Simulation summary

Crystal & Space group & System & measured & Method & Remark & Result \\
\hline
CdTe & - & -1.2% (001) biaxial strain & unstrained CdTe (F-43m): shear modulus = 14.2 GPa, Young's modulus = 35.9 GPa (ceramic, 298 K, hot pressed); unstrained CdTe (zincblende, F-43m): hole mass = 0.66 m_e (77 K) & PBEsol & - & m$_{h}$* (harmonic average over directions) 0.136 m_0; Hill shear modulus 13.87 GPa; isotropic Young's modulus in the Voigt–Reuss–Hill (VRH) scheme 37.57 GPa; total energy per atom referenced to zero strain 1.368 meV atom⁻¹; ⟨σ$_{∥}$⟩ (tension positive) -0.500 GPa \\
zinc-blende CTi & - & - & - & LDA & doubtful & m$_{h}$* (harmonic average over directions) 0.877 m_0 \\
B1 CaSe & - & +0.75% [001] uniaxial strain & - & optB88-vdW & - & m$_{h}$* (harmonic average over directions) 0.397 m_0; total energy per atom referenced to zero strain 0.492 meV atom⁻¹; uniaxial normal stress (compression negative) 0.794 GPa \\
KS$_{2}$Y & R$\bar{3}$m & - & - & GLLB-SC & - & m$_{h}$* (harmonic average over directions) 0.670 m_0 \\
zinc-blende SZn & F$\bar{4}$3m & - & hole mass = 0.59 m_e (zincblende, 300 K) & PBE & - & m$_{h}$* (harmonic average over directions) 0.372 m_0 \\
rutile GeO$_{2}$ & - & P = 12 GPa & - & r2SCAN+D3(BJ) & - & m$_{h}$* (harmonic average over directions) 1.242 m_0 \\
rock-salt BaSe & Fm$\bar{3}$m & - & - & WC & - & m$_{h}$* (harmonic average over directions) 0.456 m_0 \\
ClNa & - & - & - & r²SCAN & - & m$_{h}$* (harmonic average over directions) 1.328 m_0 \\
C$_{2}$HfSi & R3m & -1% [0001] uniaxial strain & - & PBEsol & doubtful & m$_{h}$* (harmonic average over directions) 1.282 m_0 \\
cubic BaF$_{2}$ & Fm$\bar{3}$m & P = 5 GPa & - & PBE & doubtful & m$_{h}$* (harmonic average over directions) 3.680 m_0 \\
Ag$_{2}$Cl$_{6}$Pt & Fm$\bar{3}$m & - & - & SCAN & - & m$_{h}$* (harmonic average over directions) 1.714 m_0 \\
CsNaS & P4/nmm & P = 1.5 GPa & - & r²SCAN & - & m$_{h}$* (harmonic average over directions) 1.270 m_0 \\
3C-CSi & F$\bar{4}$3m & - & hole mass = 0.45 m_e (3C) & mBJ & - & m$_{h}$* (harmonic average over directions) 0.509 m_0 \\
NaAsCO & R3m & - & - & MS2 & - & m$_{h}$* (harmonic average over directions) 1.526 m_0 \\
Al$_{2}$PSb & P3m1 & - & - & PBEsol & doubtful: the gap is so narrow that the bands may be inverted & m$_{h}$* (harmonic average over directions) 0.263 m_0 \\
cubic CaF$_{2}$ & - & P = 5 GPa & - & PBEsol & - & m$_{h}$* (harmonic average over directions) 1.816 m_0 \\